Simulation summary

Formula, Space group, System, Theory, Result
ordered ZnSe0.5Te0.5, P3m1, -, PBE+rVV10L, elastic stiffness constant C33 100.8 GPa; elastic stiffness constant C44 19.17 GPa; Voigt-Reuss-Hill Poisson ratio ν_VRH 0.304; longitudinal acoustic velocity (polycrystalline average) 3.913 km s⁻¹; transverse elastic wave velocity in the polycrystal 2.075 km s⁻¹; θD from elastic constants 232.8 K
Mo4SSeTe6, -, "2D form, +1.5% biaxial strain in its plane", r2SCAN, mean density of states in a window of roughly ±0.2 eV centred on EF 0.276 states/eV per atom
IrScAs, P-62m, -, PET-MAD-S 1.6 (machine-learned potential), bulk modulus 155 GPa
BiSn, P63/mmc, -, PET-OMat-S (machine-learned potential), volume per atom 34 Å³ per atom